Simulation summary

r2SCAN gives Al6N5As (R3) (+1% biaxial strain in the (0001) plane) a conduction-band effective mass of 0.26 m₀. HSE06 predicts that NaSrSb (No. 194) (remark: doubtful: the gap is so narrow that the bands may be inverted) has a conduction-band effective mass of 0.11 m₀.